- OH-terminated α-cristobalite SiO2(101) with 4.9 single Si-OH groups per nm², band of the antisymmetric deformation of CH3 bonded to Si (4 modes per cell) at the reacting site after the step O-H* + SiMe3(OMe) → O-SiMe2(OMe)* + CH4, in-plane cell area of 1.6 nm²: rev-vdW-DF2 (remark: such values missed their lab check in r2SCAN+rVV10; the product may have lower forms) intensity-weighted average harmonic wavenumber 1404 cm⁻¹
- wurtzite AlN (P63mc), Y on Al's site next to interstitial H, charge +1, Cs symmetry, local vibrational mode: the 2nd highest of 4, a bend or wag of H across its bond to N: HSE06 at r²SCAN's lattice harmonic vibrational frequency 1021 cm⁻¹
- Ir(111), with a quarter layer of O in fcc hollows (2×2), band of the antisymmetric C-H stretch of CH3 bonded to C (2 modes per cell) at the reacting site after the step Ru(EtCp)2 → C14H17Ru* + H* (Ru(EtCp)2 dissociates at a C-H bond of an ethyl's CH3), 1.0 nm² cell: r²SCAN+rVV10 (remark: such values missed their lab check in r2SCAN+rVV10; the product may have lower forms) intensity-weighted average harmonic wavenumber 3083 cm⁻¹, anharmonic wavenumber ν̃_anh (Morse approximation) 2954 cm⁻¹, harmonic frequency ω of the deuterated analog (D for H) 2283 cm⁻¹
- hydroxylated α-Al2O3(0001), with 15.3 bridging OH per nm², band of the Al-O stretch of OH bonded to two Al (one mode per cell) at the reacting site after the step O-H* + RuCp2 → O-Ru(C5H5)* + CpH, 1.4 nm² cell: DFT (PBEsol) (remark: such values missed their lab check in r2SCAN+rVV10; the product may have lower forms; less sure, as it couples to atoms that were held) harmonic frequency 612 cm⁻¹
- pristine Ru(0001), band of the symmetric Ru-C stretch of CH3 bonded to three Ru (2 modes per cell) at the reacting site before the step AlMe2* → AlMe* + Me* (earlier: AlMe3 monomer dissociates at its bond to Me), in-plane cell area of 1.0 nm²: r²SCAN+rVV10 (remark: such values missed their lab check in r2SCAN+rVV10; one Me had left the Al atom beforehand, which the equation doesn't show; other bonds also changed, which the equation doesn't show) intensity-weighted average harmonic wavenumber 383 cm⁻¹, harmonic frequency ω of the deuterated analog (D for H) 360 cm⁻¹
- Si(111) covered with hydrogen except at the reacting site, band of the Si-H stretch of SiH bonded to three Si (2 modes per cell) at the reacting site after the step SiHCl3(g) → SiHCl2* + Cl* (at two neighbouring top atoms (bare Si and bare Si)), in-plane cell area of 1.2 nm²: r²SCAN+rVV10 (remark: the product may have lower forms) intensity-weighted average harmonic wavenumber 2184 cm⁻¹, anharmonic wavenumber ν̃_anh (Morse approximation) 2106 cm⁻¹, harmonic frequency ω of the deuterated analog (D for H) 1570 cm⁻¹
- ferroelectric orthorhombic hafnium oxide, Si_Hf–Si_Hf complex, charge -2, C1 symmetry, local vibrational mode: the 3rd highest of 7: RPBE at r²SCAN's lattice (remark: its lab check passed, but had no case like this) harmonic vibrational frequency 867 cm⁻¹
- β-Si3N4(0001) with NH2 and NH coverages of 6.0 and 6.0 nm⁻², band of the wag of NH2 bonded to Hf and Si (the lower in wavenumber of 2 such; one mode per cell) at the reacting site after the step N-H* + N-Hf(NH2)3* → (N)2Hf(NH2)2* + NH3 (earlier: HfCl4 binds at N-H and loses Cl as HCl, then NH3 replaces the grafted group's Cl with NH2, releasing HCl (three times)), in-plane cell area of 1.5 nm²: r²SCAN+rVV10 (remark: such values missed their lab check in r2SCAN+rVV10; the product may have lower forms; less sure, as it couples to atoms that were held) harmonic frequency 735 cm⁻¹